RbDyS2O8 (space group Pnna) (evaluated at temperature T = 300 K) was studied in r2SCAN, where its frequency below which heat is carried in 100 nm grains (50%) equals 51 cm-1 and its frequency below which heat is carried in 100 nm grains (90%) equals 143 cm-1.